First-principles data

[MS2] Ti5NbC3N3 (space group Cm), -2.4% uniaxial strain along [100]: density of states within about 0.4 eV of the Fermi level = 0.321 states/eV per atom